## (10-10) surface of AlN with one NH2 group bound to each outermost aluminum atom and one hydrogen atom to each outermost nitrogen atom, surface N atom (bonded to 2 H and Al, and to Al of the adsorbate; donating 2 H bonds to N; level with the adsorbate-free surface's top heavy atom; one of 2 alike) beside the adsorbed product of the step N-H* + AlBr3 → N-AlBr2* + HBr, coverage 1.08 per nm²
r2SCAN on r2SCAN+rVV10 geometries results
remark: the product may have lower forms
N Bader charge (ground state): -1.73 e
net Bader charge of the core-ionized nitrogen atom, core-hole charge included: -1.50 e
CLS_max − CLS_min for N 1s over like atoms (initial state): 0.10 eV

## gas-phase reaction TaEt5 + H2S → TaEt4(SH) + C2H6
transition-state theory on PBE0-D3(BJ) results
remark: not checked against measurements; the barrier from the reactants' complex may be much higher
base-10 logarithm of the per-molecule reaction rate in s⁻¹ at 200 °C and p(co-reactant) = 100 Pa: -0.7
base-10 logarithm of the per-molecule reaction rate in s⁻¹ at 300 °C and p(co-reactant) = 100 Pa: -0.3
base-10 logarithm of the per-molecule reaction rate in s⁻¹ at 400 °C and p(co-reactant) = 100 Pa: -0.1

## La4B2CI5 [C2/m], r2SCAN structure, axes b < c < a
LAK results
remark: without dispersion, so weakly bound layers or chains may lie too far apart
resistivity times electron mean free path (same λ for all states, from the directional mean of the conductivity): 119 ×10⁻¹⁶ Ω m²

## antipolar Pbca polymorph of Hf0.5Zr0.5O2 co-substituted with gadolinium (12.5% of metal sites) and silicon (6.25% of metal sites) and compensated by oxygen vacancies (3.12% of oxygen sites), stress-free, one quasi-random Hf13Zr13Gd4Si2O62 cell
HSE06 on r2SCAN+rVV10 geometries results
remark: not checked against measurements; a more distorted form of the stress-free polar phase is lower; 4f levels left out
highest occupied electronic level measured from that of the polar Pca2_1 structure, with energies lined up at the anions: -0.01 eV
CBO with respect to the polar Pca21 phase, aligned at the anions: -0.15 eV

## aqueous cleavage of the B-N bond of B(OH)2-NHB(NH2)2 (a cluster model of boron nitride) by water, 3 further explicit waters, in pure water, associative path
r2SCAN-D4/SMD//B3LYP-D4 results
remark: this method missed its lab check; the change with temperature is unreliable
per-bond log10 TST rate (rate in s⁻¹) in water alone at T = 80 °C: 1.1
per-bond log10 TST rate (rate in s⁻¹) in water alone at T = 160 °C: 1.5

## O vacancy decorated with 2 H atoms near the amorphous SiO2/amorphous InGaZnO4 interface, 0.7 Å into the amorphous InGaZnO4 from interface 2
HSE06 results
remark: one site in one model; shallow levels aren't counted; the passivant doesn't stay bonded at the defect; includes a wider rearrangement of the stack; its depth differs with its charge
charge state stable throughout the band gap of amorphous InGaZnO4: 4 e

## polar orthorhombic (Pca21) ZrO2, (101) film at -3% biaxial strain, single domain, axis 1 the long one and 3 along the polarization as counted from fluorite
PBEsol results
remark: not checked against measurements
elastic stiffness C11: 418 GPa
elastic stiffness C22: 351 GPa
elastic stiffness C33: 359 GPa
elastic stiffness C23: 128 GPa
elastic stiffness C13: 135 GPa
elastic stiffness C12: 189 GPa

## a free-standing (001) film of 4 cation layers cut from polar orthorhombic (Pca21) HfO2, polar axis c, with 1 × (OH⁻ added on the positive face and H⁺ added on the negative face) per 26 Å² cell
r2SCAN+rVV10 results
remark: not checked against measurements; rough, as the bare film leaves this phase
E(products) − E(reactants) per pair of charges put on the faces when the bare slab takes up H2O: -1.329 eV

## shorted MFM stack of CoSi2(110)/o-Hf0.5Zr0.5O2(001) (Pca21)/CoSi2(110), 8 cation planes thick, ordered alloy, fluorite-type CoSi2 strained to fit the film, abrupt single-domain model, polarization counted from cubic fluorite
PBEsol on r2SCAN+rVV10 geometries results
remark: the same calculation in HSE06 missed its lab check
n-type SBH (polarization away from the interface): 1.39 eV
electron SBH at the interface on the head side of the polarization vector: 1.48 eV
Schottky barrier for holes ΦBp (P away from the contact): 2.69 eV
hole SBH at the interface on the head side of the polarization vector: 2.60 eV

## one Na atom on a substrate-free 1T-SnS2 single layer with an isolated S vacancy in the upper atomic plane of S, where it lands from below
r2SCAN+rVV10 results
remark: this method missed its lab check
signed height from the midplane of the layer, positive above: -3.44 Å

## P21/c-phase ZrO2 with 3.12% of cation sites Y, 3.12% of cation sites Sc and 1.56% of O sites vacant to compensate charge, stress-free, one quasi-random Zr30YScO63 cell
HSE06 results
remark: not checked against measurements
shortest cell edge in the pseudocubic setting: 5.164 Å
median of the three pseudocubic lattice parameters: 5.204 Å
long-axis lattice parameter of the pseudocubic cell: 5.323 Å

## gas-phase dissociative electron attachment e⁻ + GeMe3(OSiH3) → GeMe3⁻ + SiH3O
B2GP-PLYP-D3(BJ)//ωB97X-D3(BJ) results
remark: not checked against measurements
thermochemical reaction threshold ΔE(0 K): 3.76 eV

## SiCl2SiCl3* dissociation to SiCl3* + SiCl2* on NiSi2(111)-Si
optB88-vdW//rev-vdW-DF2 results
remark: the same calculation in rev-vdW-DF2 missed its lab check; further bonds break past the saddle
activation energy from the adsorbed reactant: 0.57 eV

## hydroxylated α-cristobalite SiO2(101) (single silanols, 4.9 OH/nm²), O atom (in Cl3MoO; bonded to Mo) of the adsorbed product of the step O-H* + MoOCl4 → O-MoOCl3* + HCl, coverage 0.61 per nm²
HSE06 ΔSCF on r2SCAN+rVV10 geometries results
remark: its lab check passed, but had no case like this; the product may have lower forms; less sure, as electrons probably drifted into a level that the hole pulls down
EB(O 1s) (adsorbate-free surface E_vac = 0, calibrated to one experimental line): 538.63 eV
O 1s CLS relative to the substrate component: 0.68 eV

## dissociation of adsorbed N2O into adsorbed NO and N on Cu(111)
RPBE//rev-vdW-DF2 results
activation energy from the adsorbed reactant: 1.96 eV
apparent activation barrier, referenced to the gas-phase reactant: 2.06 eV

## gaseous Ru(C5F5)(C5H5) (C5F5 has SMILES Fc1c(F)c(F)[c-](F)c1F), from the crystal with space group P21/m, 2 formula units per primitive cell, hypothetical packing copied from the Fe analogue
rev-vdW-DF2 results
permanent electric dipole moment (μ): 2.52 D
lowest harmonic vibrational frequency: 19 cm^-1
mean distance between bonded ruthenium and carbon atoms: 2.176 Å